Q: What does r²SCAN+rVV10//rev-vdW-DF2 give for the reaction CH3OH* → CH3* + OH* on Rh(111) precovered with 1.9 acac per nm² (1.57 nm² cell, acac: acetylacetonate) (remark: not checked against measurements; the slab's lower magnetic state isn't used)?
A: The reaction energy (each species adsorbed separately) is -0.13 eV.

Task: estimate the r²SCAN+rVV10//rev-vdW-DF2 result for SiI₃OC(CH₃)(CHC(CH₃)(O))_ad → acac_ad + SiI₃_ad on CoSi₂(111) (Si termination) (acac: acetylacetonate) (remark: not checked against measurements; a lower, chelated state may have been missed).
Answer: reaction energy (each species adsorbed separately) -0.64 eV

Task: estimate the r²SCAN+rVV10 result for the reaction Hf(NMe2)4 → Hf(NMe2)3* + NMe2* (Hf(NMe2)4 = tetrakis(dimethylamido)hafnium) at a full inhibitor layer of HCOOH (bound by HCOOH → CHO2* + ½ H2; 6.7 per nm²) on Cu (111), bare (1.48 nm² supercell) (remark: not checked against measurements; the inhibitors move aside, over an unknown barrier).
Answer: reaction energy (from the separated reactants to the adsorbed products) -1.25 eV

Q: What does ωB97M-V//r²SCAN+rVV10 with a CCSD(T) cluster correction give for the reaction O-H* + (O)2SiCl2* → (O)3SiCl* + HCl (later ligand exchange; following O-H* + SiCl4 → O-SiCl3* + HCl and then O-H* + O-SiCl3* → (O)2SiCl2* + HCl; the grafted Si is bonded to two O of the surface) on OH-covered a-SiO₂ with 4.1 OH nm⁻² (1.45 nm² surface cell) (remark: not checked against measurements; may be largely strain; one patch of a glass that a learned potential made)?
A: The reaction energy (to the separated products) is 0.97 eV, the reaction energy (to the adsorbed products, before desorption) is 0.70 eV and the desorption energy of the gaseous product is 0.27 eV.

Task: estimate the RPBE//r²SCAN+rVV10 result for the reaction HfCp(NMe2)3 → Hf(C5H5)(NMe2)2* + NMe2* (dissociative adsorption) on bare Si(100), with buckled dimers (p(2×2)) (1.18 nm² cell) (remark: not checked against measurements).
Answer: reaction energy (from the separated reactants to the product) -0.74 eV and reaction energy (from the separated reactants to the product, at the best site found) -1.15 eV

Task: estimate the rev-vdW-DF2//r²SCAN+rVV10 result for the reaction MoOCl4 → MoOCl3* + Cl* at a full inhibitor layer of trimethoxy(propyl)silane (bound by Si(nPr)(OMe)3 → SiC5H13O2* + CH2O* + ½ H2; 2.0 per nm²), less one molecule per cell, on bare W(110) (1.48 nm² cell) (remark: not checked against measurements; other bonds change too; the reference layer relaxed to a lower form).
Answer: reaction energy (from the separated reactants to the adsorbed products) -6.30 eV

Q: What does RPBE//rev-vdW-DF2 give for the reaction Mo(PhMe)2* + O* → Mo(PhMe)* + cyclo[C(CH3)(O)CHCHCHCHCH]* on Mo(110) (remark: this method puts whole depositions too far uphill)?
A: The reaction energy (each species adsorbed separately) is -0.48 eV.

Task: estimate the r²SCAN+rVV10 result for the reaction [C5H7O2]* + Ru(C6H6)(chd) → [C5H7O2]Ru(C6H6)* + chd (Ru(C6H6)(chd) = (benzene)(1,3-cyclohexadiene)ruthenium) at a full inhibitor layer of acetylacetone (enol) (bound by Hacac → C5H7O2* + ½ H2; 2.5 per nm²) on bare Ru(0001) (1.57 nm² cell) (remark: not checked against measurements).
Answer: reaction energy (from the separated reactants to the separated products) 2.02 eV